Simulation summary

compound	case	method	remark	ΔG_IM4 relative to the sum of the isolated reactants (adduct, T = 25 °C) [kJ mol⁻¹]	ΔG(TS5, Si-N breaking) at 25 °C relative to separated reactants [kJ mol⁻¹]	Gibbs free energy change from the separated reactants to the product complex at 25 °C [kJ mol⁻¹]
cleavage by HF2⁻ of the Si–N bond of Si(SiH3)2(NH2)–NHSiH3, a silicon-rich silicon nitride cluster, in aqueous medium	3 added explicit waters, c(etchant) = 1 mol/L, along the associative path	PBE0-D3(BJ)/SMD//B3LYP-D4	this method missed its lab check	34.7	37.6	-26.7
aqueous cleavage of the Si-N bond of SiCl(OH)2-NHSiH3 (a cluster model of nitride with leftover Cl) by HF with H3PO4	1 M pre-complexed etchant, +3 explicit H2O, associative route	ωB97M-V/C-PCM//B3LYP-D4	this method missed its lab check	-14.9	19.1	-36.3